monoclinic Ag2HfS2Te (space group C2/m) / PET-OMAD-S (machine-learned potential) / compression modulus: 35 GPa